Relaxed structures from a DFT study of N substituting for O at the (011) twin boundary in monoclinic HfO2

They can include metastable forms and reference structures, such as a clean host or a free molecule. Learned potentials proposed many of the starting structures, and made any amorphous part.

A periodic cell (Hf108NO215, charge -1), relaxed in r2SCAN:
324
Lattice="9.3556 -7.3571 0 5.9847 7.3571 0 -0.0218 0.1695 32.8333" pbc="T T T"
O 9.646 -6.732 0.226
O 5.403 0.625 0.224
O 10.517 0.625 0.225
O 5.948 -1.959 1.112
O 11.062 -1.959 1.112
O 6.819 5.398 1.112
O 3.031 0.941 1.433
O 8.145 0.94 1.432
O 13.258 0.941 1.433
Hf 9.014 -5.005 1.485
O 8.326 -2.897 1.455
Hf 4.773 2.351 1.483
Hf 9.886 2.351 1.483
O 4.084 4.46 1.455
O 9.197 4.46 1.455
Hf 4.325 -0.874 1.663
Hf 9.439 -0.873 1.663
Hf 14.552 -0.873 1.663
O 10.751 -4.428 2.313
O 6.509 2.929 2.311
O 11.622 2.929 2.312
O 9.553 -6.735 2.693
O 5.312 0.621 2.692
O 10.425 0.622 2.693
Hf 6.781 -2.788 2.973
Hf 11.895 -2.787 2.972
Hf 7.652 4.569 2.972
O 2.705 -0.865 3.203
O 7.819 -0.865 3.203
O 12.933 -0.863 3.203
O 7.918 -4.648 3.366
Hf 2.064 1.169 3.361
Hf 7.179 1.168 3.359
Hf 12.292 1.17 3.361
O 3.675 2.708 3.365
O 8.789 2.707 3.365
O 5.003 -1.907 3.471
O 10.117 -1.906 3.471
O 5.875 5.451 3.47
O 10.347 -5.421 4.914
O 6.105 1.935 4.91
O 11.218 1.937 4.914
O 7.415 -2.733 4.994
O 12.529 -2.729 4.992
O 8.286 4.624 4.992
Hf 3.902 -1.236 5.071
Hf 9.017 -1.236 5.071
Hf 14.13 -1.233 5.071
O 3.237 0.8 5.151
O 8.351 0.799 5.151
O 13.465 0.804 5.15
Hf 8.559 -4.596 5.433
Hf 4.316 2.761 5.427
Hf 9.429 2.76 5.429
O 4.588 -3.003 6.035
O 9.703 -3.001 6.036
O 5.646 -0.648 5.964
O 10.76 -0.642 5.964
O 5.459 4.356 6.031
O 6.519 6.712 5.965
Hf 1.67 0.929 6.673
Hf 6.781 0.926 6.668
Hf 11.899 0.931 6.673
O 6.992 -4.492 6.916
Hf 6.356 -2.449 6.938
Hf 11.471 -2.438 6.936
O 2.748 2.869 6.909
O 7.858 2.863 6.909
Hf 7.225 4.911 6.937
O 2.807 -0.963 7.032
O 7.92 -0.964 7.034
O 13.038 -0.952 7.032
O 9.262 -5.546 7.223
O 5.02 1.811 7.212
O 10.131 1.812 7.221
O 5.213 -1.806 8.496
O 10.324 -1.795 8.496
O 6.079 5.548 8.494
O 2.323 0.97 8.683
O 7.427 0.964 8.684
O 12.533 0.967 8.69
Hf 8.135 -4.909 8.825
O 7.483 -2.859 8.814
O 12.598 -2.846 8.793
Hf 3.883 2.465 8.801
Hf 8.991 2.453 8.806
O 8.358 4.492 8.8
Hf 3.454 -0.913 9.069
Hf 8.562 -0.919 9.071
Hf 13.685 -0.908 9.075
O 9.889 -4.336 9.693
O 4.595 0.66 9.748
O 5.655 3.009 9.677
O 10.751 3.011 9.693
O 8.828 -6.705 9.764
O 9.698 0.654 9.761
Hf 5.909 -2.749 10.309
Hf 11.034 -2.747 10.303
Hf 6.795 4.61 10.309
O 1.866 -0.822 10.532
O 6.991 -0.791 10.574
O 12.107 -0.795 10.575
O 7.046 -4.62 10.731
Hf 1.257 1.243 10.696
Hf 11.441 1.242 10.676
Hf 6.328 1.25 10.674
O 7.933 2.742 10.732
O 2.837 2.776 10.691
O 4.133 -1.906 10.808
O 9.238 -1.922 10.812
O 4.998 5.426 10.814
O 9.422 -5.43 12.23
O 5.242 1.927 12.26
O 10.334 1.92 12.258
O 6.549 -2.706 12.36
O 11.646 -2.718 12.359
Hf 8.163 -1.158 12.378
Hf 13.278 -1.178 12.387
Hf 3.032 -1.114 12.374
O 7.411 4.658 12.361
N 2.4 0.884 12.51
O 7.529 0.872 12.523
O 12.623 0.866 12.526
Hf 3.413 2.728 12.747
Hf 7.683 -4.569 12.771
Hf 8.561 2.809 12.771
O 4.934 -0.619 13.037
O 10.023 -0.608 13.033
O 5.757 6.744 13.068
O 8.82 -2.913 13.432
O 9.696 4.433 13.441
O 4.569 4.449 13.456
Hf 0.846 0.894 14.014
Hf 5.9 0.88 14.067
Hf 11.01 0.881 14.071
Hf 10.574 -2.354 14.237
Hf 5.45 -2.348 14.236
Hf 6.315 5.006 14.243
O 6.132 -4.466 14.283
O 11.25 -4.432 14.309
O 2.06 -0.961 14.306
O 7.193 -0.929 14.299
O 12.288 -0.929 14.297
O 7.02 2.897 14.277
O 8.527 -5.386 14.614
O 4.297 1.97 14.641
O 9.387 1.962 14.626
O 4.808 -0.645 15.515
O 9.922 -0.631 15.511
O 5.679 6.672 15.564
Hf 7.409 -4.614 16.047
O 6.565 -2.699 16.049
O 11.669 -2.68 16.061
Hf 2.926 -1.06 16.11
Hf 8.05 -1.062 16.115
Hf 13.151 -1.06 16.114
Hf 8.261 2.746 16.064
Hf 3.167 2.764 16.06
O 7.424 4.647 16.064
O 1.952 0.938 16.166
O 7.044 0.945 16.166
O 12.163 0.943 16.165
O 3.926 -2.935 16.337
O 9.045 -2.928 16.336
O 4.772 4.401 16.366
O 8.53 -5.44 17.543
O 9.4 1.921 17.547
O 4.285 1.916 17.555
Hf 5.353 -2.552 17.802
Hf 10.471 -2.547 17.814
Hf 6.216 4.813 17.808
O 1.802 -1.051 17.895
O 6.913 -1.05 17.893
O 12.029 -1.042 17.904
O 6.142 -4.511 17.955
O 11.258 -4.508 17.951
Hf 0.818 0.858 18.042
O 7.01 2.846 17.96
Hf 5.924 0.858 18.055
Hf 11.042 0.864 18.055
O 4.437 -0.724 18.31
O 9.545 -0.719 18.302
O 5.314 6.639 18.335
O 8.913 -3.105 19.067
O 4.674 4.249 19.085
O 9.787 4.249 19.07
Hf 7.692 -4.669 19.399
Hf 3.45 2.686 19.401
Hf 8.56 2.69 19.402
O 2.334 0.789 19.615
O 7.448 0.79 19.619
O 12.563 0.794 19.623
Hf 2.967 -1.262 19.715
Hf 8.079 -1.261 19.716
Hf 13.195 -1.261 19.724
O 6.524 -2.704 19.832
O 11.633 -2.705 19.832
O 7.396 4.652 19.833
O 9.328 -5.82 19.922
O 5.079 1.522 19.93
O 10.193 1.526 19.927
O 4.262 -1.602 21.256
O 9.375 -1.602 21.255
O 5.134 5.756 21.262
O 7.02 -4.671 21.425
O 2.777 2.683 21.425
O 7.891 2.683 21.426
Hf 1.202 1.233 21.497
Hf 6.317 1.232 21.502
Hf 11.431 1.234 21.501
O 1.879 -0.781 21.618
O 6.992 -0.782 21.619
O 12.105 -0.782 21.62
Hf 5.879 -2.739 21.826
Hf 10.992 -2.74 21.827
Hf 6.751 4.618 21.827
O 9.755 -4.289 22.24
O 5.513 3.067 22.239
O 10.626 3.068 22.238
O 8.92 -6.662 22.634
O 4.68 0.694 22.638
O 9.793 0.694 22.636
Hf 3.448 -0.851 23.068
Hf 8.562 -0.851 23.068
Hf 13.676 -0.851 23.07
O 7.451 -2.812 23.293
O 12.564 -2.813 23.294
O 8.322 4.545 23.293
Hf 8.119 -4.838 23.37
Hf 3.876 2.518 23.37
Hf 8.99 2.518 23.37
O 2.317 1.059 23.49
O 7.431 1.059 23.49
O 12.544 1.06 23.49
O 5.085 -1.956 23.658
O 10.198 -1.955 23.658
O 5.957 5.403 23.66
O 9.364 -5.233 24.93
O 5.122 2.125 24.931
O 10.236 2.125 24.93
O 2.781 -0.893 25.101
O 7.895 -0.893 25.101
O 13.008 -0.893 25.102
Hf 6.333 -2.349 25.201
Hf 11.446 -2.349 25.201
Hf 7.205 5.008 25.202
O 6.998 -4.375 25.294
O 2.755 2.981 25.294
O 7.869 2.981 25.295
Hf 1.649 1.022 25.507
Hf 6.762 1.023 25.508
Hf 11.876 1.023 25.508
O 5.533 -0.525 25.951
O 10.646 -0.524 25.951
O 6.404 6.833 25.952
O 4.701 -2.898 26.352
O 9.814 -2.898 26.351
O 5.573 4.459 26.353
Hf 8.573 -4.447 26.748
Hf 4.331 2.91 26.748
Hf 9.445 2.911 26.748
O 3.216 0.952 26.969
O 8.329 0.952 26.968
O 13.443 0.952 26.969
Hf 3.892 -1.064 27.07
Hf 9.005 -1.064 27.07
Hf 14.119 -1.064 27.07
O 7.434 -2.519 27.162
O 12.547 -2.519 27.162
O 8.305 4.838 27.162
O 10.187 -5.586 27.335
O 5.944 1.77 27.335
O 11.058 1.77 27.335
O 5.129 -1.352 28.66
O 10.243 -1.352 28.66
O 6 6.005 28.66
O 7.931 -4.486 28.756
O 3.688 2.871 28.756
O 8.802 2.871 28.756
Hf 2.131 1.429 28.857
Hf 7.245 1.429 28.857
Hf 12.359 1.429 28.857
O 2.758 -0.623 28.965
O 7.872 -0.623 28.965
O 12.985 -0.623 28.965
Hf 6.761 -2.517 29.171
Hf 11.874 -2.517 29.171
Hf 7.632 4.84 29.171
O 5.543 -4.083 29.525
O 10.656 -4.084 29.525
O 6.414 3.274 29.525
O 0.679 0.89 30.3
O 5.793 0.89 30.299
O 10.906 0.89 30.299
Hf 4.284 -0.692 30.522
Hf 9.398 -0.692 30.522
Hf 14.511 -0.692 30.522
O 8.308 -2.673 30.625
O 4.066 4.684 30.625
O 9.18 4.684 30.625
O 3.303 1.21 30.681
O 8.417 1.21 30.68
O 13.53 1.211 30.681
Hf 9.087 -4.638 30.761
Hf 4.845 2.718 30.76
Hf 9.959 2.718 30.76
O 5.915 -1.758 31.038
O 11.029 -1.758 31.037
O 6.787 5.599 31.038
O 10.488 -4.264 32.271
O 6.246 3.093 32.271
O 11.359 3.093 32.272
O 3.151 -0.776 32.414
O 8.265 -0.776 32.414
O 13.378 -0.776 32.414
Hf 2.144 1.225 32.446
Hf 7.258 1.225 32.445
Hf 12.371 1.225 32.446
O 7.866 -4.492 32.509
Hf 7.053 -2.575 32.513
Hf 12.167 -2.575 32.513
O 3.623 2.864 32.509
O 8.737 2.864 32.509
Hf 7.925 4.782 32.513

A periodic cell (Hf108NO215, charge -1), relaxed in r2SCAN:
324
Lattice="9.3556 -7.3571 0 5.9847 7.3571 0 -0.0218 0.1695 32.8333" pbc="T T T"
O 9.641 -6.735 0.227
O 5.399 0.622 0.227
O 10.512 0.622 0.228
O 5.942 -1.962 1.112
O 11.056 -1.962 1.112
O 6.814 5.395 1.111
O 3.025 0.94 1.431
O 8.138 0.94 1.432
O 13.252 0.94 1.431
Hf 9.009 -5.008 1.482
O 8.32 -2.899 1.455
Hf 4.766 2.349 1.482
Hf 9.88 2.349 1.482
O 4.078 4.458 1.455
O 9.191 4.458 1.456
Hf 4.319 -0.874 1.661
Hf 9.433 -0.875 1.662
Hf 14.546 -0.874 1.661
O 10.744 -4.43 2.312
O 6.501 2.927 2.314
O 11.615 2.927 2.313
O 9.547 -6.737 2.693
O 5.304 0.619 2.693
O 10.418 0.619 2.694
Hf 6.775 -2.79 2.971
Hf 11.888 -2.79 2.971
Hf 7.646 4.567 2.97
O 2.7 -0.866 3.203
O 7.813 -0.866 3.203
O 12.926 -0.866 3.203
O 7.911 -4.651 3.365
Hf 2.059 1.167 3.359
Hf 7.171 1.167 3.36
Hf 12.285 1.167 3.359
O 3.669 2.706 3.366
O 8.782 2.705 3.366
O 4.998 -1.907 3.472
O 10.11 -1.908 3.472
O 5.869 5.45 3.47
O 10.341 -5.422 4.912
O 6.096 1.931 4.915
O 11.211 1.934 4.913
O 7.408 -2.734 4.993
O 12.521 -2.734 4.993
O 8.28 4.622 4.992
Hf 3.896 -1.238 5.069
Hf 9.009 -1.238 5.07
Hf 14.123 -1.238 5.068
O 3.23 0.798 5.153
O 8.343 0.798 5.153
O 13.457 0.8 5.151
Hf 8.551 -4.598 5.428
Hf 4.308 2.759 5.431
Hf 9.422 2.758 5.429
O 4.581 -3.004 6.035
O 9.694 -3.004 6.035
O 5.638 -0.648 5.969
O 10.752 -0.647 5.965
O 5.454 4.353 6.03
O 6.511 6.71 5.965
Hf 1.662 0.926 6.67
Hf 6.774 0.925 6.673
Hf 11.889 0.926 6.67
O 6.983 -4.491 6.912
Hf 6.347 -2.447 6.938
Hf 11.461 -2.447 6.938
O 2.74 2.865 6.914
O 7.853 2.863 6.913
Hf 7.219 4.909 6.936
O 2.801 -0.966 7.034
O 7.914 -0.966 7.035
O 13.028 -0.964 7.031
O 9.253 -5.547 7.216
O 5.013 1.813 7.224
O 10.126 1.811 7.222
O 5.207 -1.808 8.502
O 10.322 -1.8 8.499
O 6.077 5.545 8.495
O 2.31 0.963 8.683
O 7.423 0.962 8.685
O 12.533 0.967 8.681
Hf 8.118 -4.905 8.807
O 7.477 -2.861 8.812
O 12.594 -2.859 8.808
Hf 8.987 2.449 8.811
Hf 3.873 2.452 8.817
O 8.351 4.492 8.81
Hf 3.447 -0.92 9.069
Hf 8.559 -0.92 9.073
Hf 13.675 -0.915 9.066
O 8.829 -6.705 9.742
O 9.883 -4.346 9.681
O 5.637 3.006 9.701
O 10.752 3.008 9.694
O 4.584 0.649 9.756
O 9.696 0.651 9.76
Hf 5.916 -2.755 10.316
Hf 11.034 -2.754 10.311
Hf 6.787 4.605 10.312
O 1.873 -0.804 10.56
O 6.991 -0.797 10.58
O 12.111 -0.789 10.565
O 7.053 -4.627 10.728
Hf 1.214 1.243 10.674
Hf 6.319 1.242 10.691
Hf 11.437 1.24 10.681
O 2.802 2.738 10.729
O 7.924 2.734 10.733
O 4.126 -1.926 10.812
O 9.237 -1.935 10.809
O 5.003 5.44 10.803
O 9.446 -5.453 12.233
O 11.681 -2.686 12.34
O 5.226 1.88 12.268
O 10.334 1.914 12.257
O 6.545 -2.713 12.36
Hf 3.045 -1.165 12.38
Hf 8.179 -1.167 12.389
Hf 13.297 -1.156 12.382
O 7.428 4.658 12.358
O 2.413 0.849 12.485
O 7.536 0.866 12.529
O 12.625 0.867 12.527
Hf 7.685 -4.568 12.773
Hf 3.419 2.802 12.806
Hf 8.558 2.797 12.773
O 10.031 -0.616 13.026
O 4.91 -0.629 13.052
O 5.788 6.746 13.052
O 8.822 -2.926 13.427
O 4.609 4.438 13.402
O 9.699 4.431 13.428
Hf 0.838 0.945 14.087
Hf 5.905 0.879 14.072
Hf 11.002 0.853 14.078
Hf 10.604 -2.421 14.248
O 6.137 -4.455 14.282
N 11.25 -4.475 14.288
Hf 5.453 -2.352 14.258
O 2.091 -0.914 14.304
O 7.195 -0.943 14.3
O 12.314 -0.949 14.302
O 7.029 2.91 14.278
Hf 6.316 5.041 14.263
O 8.494 -5.411 14.61
O 9.395 1.966 14.622
O 4.338 1.981 14.652
O 4.828 -0.636 15.527
O 9.931 -0.604 15.517
O 5.699 6.744 15.54
Hf 3.104 2.753 16.02
Hf 7.398 -4.612 16.055
O 6.58 -2.699 16.06
O 11.697 -2.658 16.101
Hf 8.07 -1.054 16.116
Hf 2.945 -1.05 16.129
Hf 13.168 -1.036 16.125
Hf 8.269 2.752 16.054
O 7.462 4.671 16.056
O 1.957 0.914 16.207
O 7.06 0.949 16.16
O 12.161 0.951 16.163
O 3.958 -2.933 16.309
O 9.064 -2.92 16.329
O 4.838 4.456 16.286
O 8.529 -5.435 17.543
O 4.285 1.92 17.549
O 9.399 1.93 17.545
Hf 5.361 -2.547 17.803
Hf 10.478 -2.542 17.822
Hf 6.219 4.811 17.791
O 1.791 -1.061 17.908
O 6.91 -1.043 17.892
O 12.025 -1.022 17.91
O 7.01 2.853 17.946
O 6.141 -4.511 17.954
O 11.239 -4.513 17.955
Hf 5.915 0.868 18.036
Hf 0.812 0.854 18.051
Hf 11.036 0.869 18.055
O 4.419 -0.724 18.288
O 9.538 -0.714 18.299
O 14.653 -0.718 18.304
O 4.663 4.258 19.049
O 8.907 -3.101 19.067
O 9.783 4.252 19.057
Hf 7.692 -4.667 19.399
Hf 3.451 2.682 19.377
Hf 8.555 2.692 19.398
O 2.332 0.787 19.617
O 7.447 0.797 19.614
O 12.561 0.799 19.626
Hf 2.962 -1.266 19.714
Hf 8.073 -1.256 19.711
Hf 13.192 -1.256 19.716
O 6.517 -2.701 19.828
O 11.634 -2.699 19.826
O 7.397 4.643 19.838
O 9.319 -5.829 19.927
O 5.078 1.522 19.922
O 10.19 1.531 19.925
O 4.26 -1.604 21.253
O 9.373 -1.6 21.252
O 5.132 5.752 21.254
O 7.019 -4.666 21.425
O 2.777 2.686 21.418
O 7.892 2.681 21.428
Hf 1.206 1.235 21.495
Hf 6.315 1.233 21.495
Hf 11.431 1.236 21.499
O 1.876 -0.783 21.617
O 6.99 -0.781 21.615
O 12.104 -0.781 21.618
Hf 5.879 -2.739 21.824
Hf 10.992 -2.74 21.821
Hf 6.751 4.616 21.826
O 9.754 -4.289 22.236
O 5.511 3.066 22.235
O 10.625 3.069 22.238
O 8.92 -6.662 22.633
O 4.677 0.694 22.632
O 9.793 0.694 22.635
Hf 3.447 -0.851 23.064
Hf 8.561 -0.851 23.064
Hf 13.675 -0.851 23.065
O 7.45 -2.811 23.293
O 12.563 -2.812 23.291
O 8.322 4.545 23.294
Hf 8.118 -4.838 23.367
Hf 3.874 2.519 23.363
Hf 8.988 2.517 23.367
O 2.315 1.059 23.487
O 7.429 1.057 23.489
O 12.543 1.06 23.488
O 5.084 -1.954 23.657
O 10.197 -1.956 23.655
O 5.954 5.401 23.659
O 9.362 -5.233 24.929
O 5.119 2.124 24.928
O 10.234 2.124 24.93
O 2.779 -0.893 25.099
O 7.893 -0.894 25.1
O 13.006 -0.893 25.099
Hf 6.332 -2.349 25.198
Hf 11.444 -2.349 25.197
Hf 7.203 5.008 25.199
O 6.996 -4.376 25.293
O 2.753 2.981 25.292
O 7.867 2.981 25.293
Hf 1.647 1.023 25.504
Hf 6.76 1.023 25.504
Hf 11.874 1.023 25.505
O 10.644 -0.525 25.949
O 5.531 -0.525 25.95
O 6.402 6.833 25.95
O 9.813 -2.898 26.349
O 4.699 -2.899 26.35
O 5.571 4.459 26.351
Hf 8.572 -4.447 26.745
Hf 4.329 2.91 26.744
Hf 9.443 2.91 26.745
O 3.213 0.952 26.967
O 8.327 0.952 26.968
O 13.44 0.952 26.967
Hf 3.889 -1.064 27.067
Hf 9.003 -1.064 27.066
Hf 14.116 -1.064 27.067
O 7.432 -2.52 27.161
O 12.545 -2.52 27.16
O 8.303 4.838 27.161
O 10.184 -5.587 27.334
O 5.941 1.77 27.334
O 11.055 1.769 27.335
O 5.126 -1.352 28.659
O 10.239 -1.352 28.659
O 5.997 6.006 28.659
O 7.928 -4.487 28.755
O 3.686 2.871 28.754
O 8.799 2.871 28.755
Hf 2.129 1.429 28.855
Hf 7.242 1.429 28.855
Hf 12.356 1.428 28.855
O 2.755 -0.624 28.964
O 7.868 -0.624 28.964
O 12.981 -0.624 28.964
Hf 6.757 -2.517 29.168
Hf 11.871 -2.517 29.168
Hf 7.629 4.84 29.168
O 5.54 -4.084 29.524
O 10.653 -4.084 29.524
O 6.411 3.273 29.524
O 0.678 0.89 30.302
O 5.791 0.89 30.301
O 10.905 0.89 30.302
Hf 4.28 -0.693 30.52
Hf 9.394 -0.693 30.52
Hf 14.507 -0.693 30.52
O 8.304 -2.673 30.624
O 4.062 4.684 30.624
O 9.176 4.684 30.624
O 3.301 1.209 30.68
O 8.414 1.209 30.679
O 13.528 1.209 30.68
Hf 9.083 -4.639 30.757
Hf 4.841 2.719 30.757
Hf 9.954 2.718 30.757
O 5.911 -1.759 31.037
O 11.024 -1.759 31.037
O 6.782 5.598 31.037
O 10.482 -4.266 32.272
O 6.24 3.091 32.272
O 11.353 3.091 32.271
O 3.147 -0.777 32.414
O 8.26 -0.777 32.414
O 13.373 -0.777 32.414
Hf 2.138 1.224 32.443
Hf 7.252 1.224 32.443
Hf 12.365 1.224 32.443
O 7.86 -4.494 32.507
Hf 7.049 -2.576 32.511
Hf 12.162 -2.576 32.511
O 3.618 2.864 32.507
O 8.732 2.863 32.507
Hf 7.92 4.781 32.511
